NbTiGe4 (F222, no. 22) by PBE -> near-Fermi-level density of states (DOS, window half-width ≈ 0.2 eV) 0.358 states/eV per atom
CdLiH2 (P4/mmm, no. 123), at a pressure of 5 GPa by vdW-DF-cx -> near-Fermi-level density of states (DOS, window half-width ≈ 0.2 eV) 0.163 states/eV per atom, mean Fermi velocity ⟨vF⟩ 9.411 10⁵ m/s